Simulation summary

Ba2RuAlO6 in Fm-3m was studied in DFT-LDA (remark: not the ground state; doubtful), where its formation energy equals -2.64 eV/atom.